Simulation summary

Re on Ir's site in amorphous Ir45Ta55, mean over sites; RPBE on r2SCAN geometries (remark: not checked against measurements; a learned potential made the glass; only 2 sites gave a value; sites were chosen for an easy hop of the host's atom); dopant–vacancy pair binding energy, adjacent Ir vacancy, positive if attractive -0.06 eV; vacancy-mediated migration barrier into an adjacent Ir vacancy 0.94 eV